Calculated properties

1. InGaAl5As7 [Cm, #8]: PET-OMat-S (machine-learned potential) volume 24.3 Å³ per atom
2. ordered W0.75Mo0.25Te2 [Pm, #6]: PBE+D3(BJ) density of states within about 0.4 eV of the Fermi level 0.313 states/eV per atom
3. Ga6AlSb7 [R3m, #160], +2.4% axial strain in the [0001] direction: PET-OMat-S (machine-learned potential) volume 30.5 Å³ per atom
4. ordered Sn0.75Ge0.25O2 [C2/m, #12]: GLLB-SC calculated smallest direct gap 2.479 eV
5. FeGa13 [C2/m, #12]: DFT (PBEsol) formation energy 0.02 eV per atom
6. 1T-platinum(IV) selenide: optB88-vdW (remark: doubtful: it relaxed to a cell whose proportions differ from the given one's by over 8%) elastic constant C44 21.24 GPa, Poisson's ratio (Hill average) 0.239, longitudinal speed of sound in a polycrystal 2.993 km/s, transverse speed of sound in a polycrystal 1.753 km/s, elastic Debye temperature 206.1 K
7. Mg2CdZnO4 [P4/mmm]: DFT (PBEsol) elastic constant C33 255.7 GPa, elastic constant C44 86.78 GPa, Poisson's ratio (Hill average) 0.285, longitudinal speed of sound in a polycrystal 6.876 km/s, transverse speed of sound in a polycrystal 3.767 km/s, elastic Debye temperature 568.2 K
8. MnFe2Ni9 [P4/mmm, #123], under biaxial strain of +1% in the (001) plane: MEAM (force field) energy relative to the unstrained cell 1.780 meV/atom, mean in-plane stress, positive in tension 2.498 GPa
9. AlB2-type yttrium diboride: DFT (PBEsol) elastic constant C13 86.58 GPa, elastic constant C33 350.5 GPa, elastic constant C44 171.9 GPa, Poisson's ratio (Hill average) 0.144, longitudinal speed of sound in a polycrystal 8.666 km/s, transverse speed of sound in a polycrystal 5.588 km/s
10. Ge2HfZrO6 [R3m, #160], under an applied pressure of 6 GPa: DFT (PBE) hole mass (harmonic mean over directions) 1.440 m_e
11. dibismuth tritelluride (Bi2Te3), two-dimensional crystal, ε = +3% along the shortest lattice translation, zero transverse strain: RPBE+D3 electron affinity 4.47 eV
12. ZrSi7C8 [Pm]: r2SCAN meta-GGA mean distance from the Zr site to its 4 nearest neighbours 2.107 Å